Calculated properties

ωB97X-D3(BJ) gives gaseous InH3(CO)⁻ (doublet, anion of: carbonyltrihydridoindium) an In–H distance (center to ligand) of 1.769 Å, a R_In–C of 2.336 Å, a C-In-H bond angle (min.) of 104 deg, a largest C–In–H bond angle of 109 deg and a ∠H–In–H of 113 deg. rev-vdW-DF2//r2SCAN+rVV10 predicts that the reaction N-AlMe(OiPr)* + NH3 → N-Al(NH2)(OiPr)* + CH4 (co-reactant's ligand exchange; following N-H* + AlMe2(OiPr) → N-AlMe(OiPr)* + CH4; the grafted Al is bonded to one N and one NH2 of the surface) on AlN(10-10) surface terminated by one NH<sub>2</sub> per top-layer Al and one H per top-layer N (lateral cell area of 0.93 nm²) (remark: not checked against measurements) has an E<sub>ads</sub> of the unreacted molecule (negative = bound) of -0.38 eV, an energy of reaction between isolated reactants and isolated products of -0.39 eV, a best-site reaction energy including product desorption, from separated reactants to separated products (best of the sites found) of -1.07 eV, an energy of the adsorbed products relative to the separated reactants, before desorption of -0.59 eV and an energy needed to release the adsorbed product into the gas phase of 0.20 eV. PBEsol predicts that In<sub>4</sub>Ni<sub>2</sub>Lu<sub>5</sub> in Pbam (r2SCAN cell and atomic positions, with b > a > c) has an average carrier speed at the Fermi level of 3.97 ×10⁵ m/s. HSE06 predicts that F on C's site in C in Fd-3m (in its lowest form at each charge) has a lowest diagonal component of the elastic dipole tensor in its principal axes, for charge state -1 and a Fermi level at the valence band edge (positive if it swells the crystal) of 15.9 eV, a middle eigenvalue of the elastic dipole tensor, charge state -1, E<sub>F</sub> at the valence band maximum (positive for lattice expansion) of 15.9 eV and a largest principal value of the elastic dipole tensor in charge state -1 with the Fermi level at the VBM (positive for lattice expansion) of 31.5 eV. a collision-limit estimate on ωB97M(2)//PBE0-D3(BJ) with Lindemann falloff predicts that the gas-phase reaction Al(CH3CH(CH2)CH3)2(hfac) → Al(CH3CH(CH2)CH3)(CH3CHCH2)(hfac) + CH3 (hfac: hexafluoroacetylacetonate) (remark: not checked against measurements) has a log10 of the upper-bound rate coefficient in s⁻¹ (300 °C, 100 Pa N<sub>2</sub> buffer gas) of -5.8. rev-vdW-DF2//r2SCAN+rVV10 predicts that the reaction GeH4(g) → GeH3* + H* (dissociative adsorption) at the two atoms of one dimer (bare Ge and bare Ge) on bare germanium (001) wafer surface, 2×1 reconstructed (lateral cell area of 2.56 nm²) (remark: not checked against measurements) has an E<sub>ads</sub> of the unreacted molecule (negative = bound) of -0.31 eV and an energy of reaction, from isolated reactants to product of -1.27 eV. r2SCAN gives a Zn atom (with a share of the trapped electrons; neighbours O at 1.97, 2.02 and 2.19 Å; nearest metal Ga at 2.55 Å; 1.58 Å from the defect) at an O vacancy (charge 0; the missing O was bonded to 1 In, 1 Ga and 1 Zn; nearest metals Ga at 1.5 Å, Zn at 1.6 Å, In at 2.2 Å, Zn at 3.3 Å and Zn at 3.4 Å) in amorphous oxide with a metal composition of In:Ga:Zn = 2:1:2 (remark: a learned potential made the glass) an increase in s-electron count within the atomic sphere relative to the same atom without the defect of 0.06. harmonic transition-state theory on r2SCAN+rVV10//rev-vdW-DF2 predicts that the dissociation of adsorbed Ru(acac)3 into adsorbed Ru(acac)2 and adsorbed acac on Ru(10-15) (acac: acetylacetonate) (remark: the same calculation in rev-vdW-DF2 missed its lab check on barriers; the barrier may be too low, as DFT didn't follow the whole path; the barrier may be far too high, as the path may not begin at the reactant's lowest pose) has a 200 °C forward rate constant, log10(k/s⁻¹) of 6.3, a 300 °C forward rate constant, log10(k/s⁻¹) of 7.4, a 400 °C forward rate constant, log10(k/s⁻¹) of 8.2, a base-10 logarithm of the per-site reverse rate constant in s⁻¹ at 300 °C and unit coverages of -8.4 and a log10 of the reactive sticking coefficient at 300 °C of 0.0. RPBE-D3//r2SCAN+rVV10 predicts that Ni(acac)2 adsorbed on α-cristobalite SiO2(101) with 4.9 single silanols per nm² (molecularly adsorbed at 0.61 per nm²) (remark: the same calculation in r2SCAN+rVV10 missed its lab check) has an adsorption energy, defined as E(adsorbate/surface) − E(surface) − E(free adsorbate) of -1.29 eV. HSE06 gives Nb substitutional at the Hf site of freestanding single-layer 1T-HfSe<sub>2</sub> (remark: such sites, shapes and spins missed their lab check) an overall spin moment when the charge is -1 of 2 μB, a Nb–Se bond length to the nearest neighbor (q = -1) of 2.67 Å, a Bader charge on Nb (q = -1) of 1.55 e, an overall spin moment when the charge is -2 of 3 μB, a Nb–Se bond length to the nearest neighbor (q = -2) of 2.71 Å and a Bader charge on Nb (q = -2) of 1.40 e. r2SCAN-D4//ωB97X-D3(BJ) gives gaseous AlCl3(thf) (name: trichloro(tetrahydrofuran)aluminium) (remark: not checked against measurements; the ion is at best metastable) an anion VDE (anion is a weakly bound complex of fragments) of 2.93 eV. harmonic transition-state theory on optB88-vdW//rev-vdW-DF2 predicts that the reaction RhCl(PF3)2* + H* → Rh(PF3)2* + HCl* on Rh(111) (remark: the same calculation in rev-vdW-DF2 missed its lab check on barriers; probably too high; only an estimate, as no saddle converged) has a base-10 logarithm of the per-site forward rate constant in s⁻¹ at 200 °C and unit coverages of 0.2, a base-10 logarithm of the per-site forward rate constant in s⁻¹ at 300 °C and unit coverages of 3.0, a base-10 logarithm of the per-site forward rate constant in s⁻¹ at 400 °C and unit coverages of 5.0 and a base-10 logarithm of the per-site reverse rate constant in s⁻¹ at 300 °C and unit coverages of 13.1.